Calculations on Ba1 Li2 Sn1 Te4 (I-42m, no. 121) with r2SCAN+rVV10 yield a band centre from the valence band top (filled shells, Te 5s) of -10.50 eV, an electrons per atom (filled shells, Te 5p) of 4.9 and a band centre from the valence band top (filled shells, Te 5p) of -1.81 eV.